Simulation summary

## molybdenum adatom on a free-standing trigonal-prismatic (2H) WS₂ monolayer
r²SCAN+rVV10 with spin–orbit coupling results
remark: the same atoms are lower as another defect; such values missed their lab check
transition level above valence band (+1/0): 0.85 eV
transition level below conduction band (+1/0): 0.86 eV
transition level relative to the vacuum level (+1/0): -4.87 eV
transition level above valence band (0/-1): 1.98 eV
transition level below conduction band (0/-1): -0.27 eV
transition level relative to the vacuum level (0/-1): -3.74 eV

## entrance-channel complex of the gas-phase InCl₃ + SiH₃N(CH₃)₂ → In(N(CH₃)₂)Cl₂ + SiH₃Cl exchange reaction, total electron spin 0
ωB97X-D3(BJ) results
In-Cl distance (bond that the reaction breaks): 2.32 Å
In-Cl Mayer bond order (bond that the reaction breaks): 0.97
Si-N distance (bond that the reaction breaks): 1.79 Å
Si-N Mayer bond order (bond that the reaction breaks): 0.89
In-N distance (bond that the reaction forms): 2.25 Å
In-N Mayer bond order (bond that the reaction forms): 0.38